Computed values

ωB97M-V//r2SCAN+rVV10 gives SiH4 adsorbed on fluorinated anatase TiO2(001), with 4.7 terminal F per nm² (molecularly adsorbed at 0.78 per nm²) (remark: not checked against measurements; the real surface's reconstruction is left out) an adsorption energy, defined as E(adsorbate/surface) − E(surface) − E(free adsorbate) of -0.27 eV.

ωB97M-V//r2SCAN+rVV10 predicts that HfCl4 adsorbed on α-quartz SiO2(0001) with 9.7 F per nm² (coverage 0.70 per nm², intact) (remark: not checked against measurements) has an adsorption energy, defined as E(adsorbate/surface) − E(surface) − E(free adsorbate) of -0.47 eV.

RPA@PBEsol//r2SCAN+rVV10 gives AlMe3 adsorbed on Si0.5Ge0.5(100)-(2×1), with one H on each dimer atom (molecularly adsorbed at 0.82 per nm²) (remark: not checked against measurements; one random arrangement of the alloy; counts from the monomer, though the vapour can be largely dimers; at best metastable, as a reacted form is lower in r2SCAN+rVV10) an adsorption energy, defined as E(adsorbate/surface) − E(surface) − E(free adsorbate) of -0.42 eV.

HSE06-D3//r2SCAN+rVV10 gives OH adsorbed on a free monolayer of MoS2 (coverage 0.72 per nm², intact) (remark: not checked against measurements) an adsorption energy, defined as E(adsorbate/surface) − E(surface) − E(free adsorbate) of -0.38 eV.

RPA+rSE@PBEsol//r2SCAN+rVV10 predicts that SiCl4 adsorbed on Si(111), with one Cl on each top Si atom (coverage 0.87 per nm², intact) (remark: not checked against measurements) has an adsorption energy, defined as E(adsorbate/surface) − E(surface) − E(free adsorbate) of -0.30 eV.

RPA+rSE@PBEsol//r2SCAN+rVV10 predicts that HCl on a GaN(0001) slab with OH on three out of four top Ga atoms and H2O on the others (molecularly adsorbed at 0.95 per nm²) (remark: not checked against measurements; the slab has an unscreened polarization field; the surface is metastable, as it has a lower form; at best metastable, as a reacted form is lower in r2SCAN+rVV10) has an adsorption energy, defined as E(adsorbate/surface) − E(surface) − E(free adsorbate) of -0.32 eV.

r2SCAN+rVV10 predicts that CF4 adsorbed on bare α-Al2O3(0001) (coverage 0.73 per nm², intact) (remark: not checked against measurements) has an adsorption energy, defined as E(adsorbate/surface) − E(surface) − E(free adsorbate) of -0.45 eV.

rev-vdW-DF2//r2SCAN+rVV10 gives HNMe2 adsorbed on hydroxylated monoclinic HfO2(-111), with 2.3 terminal OH and 2.3 bridging OH per nm² (coverage 0.76 per nm², intact) (remark: not checked against measurements) an adsorption energy, defined as E(adsorbate/surface) − E(surface) − E(free adsorbate) of -1.35 eV.

rev-vdW-DF2 gives trifluoroacetylacetone (enol) adsorbed on Ru(0001), with a full layer of H in fcc hollows (coverage 0.99 per nm², intact) (remark: not checked against measurements) an adsorption energy, defined as E(adsorbate/surface) − E(surface) − E(free adsorbate) of -0.54 eV.

optB88-vdW//rev-vdW-DF2 gives Cu(hfac)2 adsorbed on Al-terminated θ-CuAl2(001) precovered with 2.7 CH3 per nm² (1.83 nm² cell, hfac: hexafluoroacetylacetonate) (remark: the same calculation in rev-vdW-DF2 missed its lab check on clean surfaces; the surface itself rearranges; it may split as it lands) an energy of adsorption (negative = exothermic) of -6.61 eV and a weakening of adsorption relative to the clean surface (positive if weaker) of -0.02 eV.

optB88-vdW//rev-vdW-DF2 predicts that atomic I adsorbed on Ni/Si-terminated NiSi(111) precovered with 1.9 (Cp) per nm² (slab area 1.54 × 10⁻¹⁴ cm² per cell) (remark: the same calculation in rev-vdW-DF2 missed its lab check on clean surfaces) has an energy of adsorption (negative = exothermic) of -2.97 eV.

optB88-vdW//rev-vdW-DF2 gives HCOOH adsorbed on Mo(110) precovered with 2.3 (Cp) per nm² (1.75 nm² cell) (remark: the same calculation in rev-vdW-DF2 missed its lab check on clean surfaces) an energy of adsorption (negative = exothermic) of -1.65 eV.

HSE06-D3//r2SCAN+rVV10 predicts that Ru(EtCp)2 adsorbed on hydroxylated wurtzite ZnO(10-10), with 3.0 terminal OH, 3.0 bridging OH and 3.0 H2O per nm² (molecularly adsorbed at 0.75 per nm²) (remark: not checked against measurements) has an adsorption energy, defined as E(adsorbate/surface) − E(surface) − E(free adsorbate) of -0.93 eV.

RPBE//rev-vdW-DF2 predicts that the H2 adsorbate on a Mo/Si-terminated (110) slab of tetragonal MoSi2 (remark: the same calculation in rev-vdW-DF2 missed its lab check) has an energy of adsorption (negative = exothermic) of -0.38 eV.

RPBE//rev-vdW-DF2 predicts that atomic F adsorbed on Al/Rh-terminated RhAl(110) (remark: the same calculation in rev-vdW-DF2 missed its lab check) has an energy of adsorption (negative = exothermic) of -4.29 eV and a formation energy referenced to gas-phase HF and H2 of -0.61 eV.

ωB97M-V//r2SCAN+rVV10 predicts that atomic Cl adsorbed on fluorinated β-Ga2O3(010), with 2.9 terminal F and 8.7 bridging F per nm² (adsorbate surface density 0.73 × 10¹⁸ m⁻²) (remark: not checked against measurements; the surface is metastable, as it has a lower form) has an adsorption energy, defined as E(adsorbate/surface) − E(surface) − E(free adsorbate) of -0.64 eV and an adsorption energy using one-half the total energy of free Cl2 as the zero of 0.61 eV.

ωB97M-V//r2SCAN+rVV10 predicts that H2 at the OH-terminated 4H-SiC(0001) surface, one OH per topmost Si (molecularly adsorbed at 1.02 per nm²) (remark: not checked against measurements; an idealized termination) has an adsorption energy, defined as E(adsorbate/surface) − E(surface) − E(free adsorbate) of -0.06 eV.

optB88-vdW//rev-vdW-DF2 predicts that NH3 adsorbed on Si-terminated Mo5Si3(110) (remark: the same calculation in rev-vdW-DF2 missed its lab check) has an energy of adsorption (negative = exothermic) of -0.92 eV.

vdW-DF2 predicts that atomic Cl adsorbed on bare TiN(100) (coverage 0.86 per nm²) (remark: the same calculation in r2SCAN+rVV10 missed its lab check) has an adsorption energy, defined as E(adsorbate/surface) − E(surface) − E(free adsorbate) of -3.82 eV and an adsorption energy using one-half the total energy of free Cl2 as the zero of -2.68 eV.

r2SCAN+rVV10 predicts that HfCl4 adsorbed on unsupported graphene (molecularly adsorbed at 0.77 per nm²) (remark: not checked against measurements) has an adsorption energy, defined as E(adsorbate/surface) − E(surface) − E(free adsorbate) of -0.43 eV.

r2SCAN+rVV10//rev-vdW-DF2 predicts that Rh(acac)(CO)2 adsorbed on Rh(111) precovered with 23.5 B per nm² (1.57 nm² cell, acac: acetylacetonate) (remark: the same calculation in rev-vdW-DF2 missed its lab check on clean surfaces; the surface itself rearranges; the layer has a lower arrangement that the search missed; the search may have missed a lower arrangement of the layer; the slab's lower magnetic state isn't used) has an energy of adsorption (negative = exothermic) of -4.03 eV and a weakening of adsorption relative to the clean surface (positive if weaker) of -0.08 eV.

rev-vdW-DF2 predicts that C2H2 on the mixed hafnium/nitrogen-terminated HfN (100) surface (remark: this method missed its lab check; the program warned about an electronic state) has an energy of adsorption (negative = exothermic) of -1.79 eV and a formation energy referenced to gas-phase CH4 and H2 of 2.72 eV.

HSE06-D3//r2SCAN+rVV10 gives GaEt3 adsorbed on β-Si3N4(0001) with 6.0 NH2 and 6.0 NH per nm² (molecularly adsorbed at 0.67 per nm²) (remark: not checked against measurements) an adsorption energy, defined as E(adsorbate/surface) − E(surface) − E(free adsorbate) of -1.28 eV.

optB88-vdW//rev-vdW-DF2 predicts that SiH3OC(CH3)(CHC(CH3)(O)) adsorbed on Si-terminated IrSi(011) (axes b < a < c) (remark: the same calculation in rev-vdW-DF2 missed its lab check; a lower, chelated state may have been missed) has an energy of adsorption (negative = exothermic) of -1.78 eV and a formation energy (gas-phase reference states: CH4, H2O, SiH4, H2) of 3.22 eV.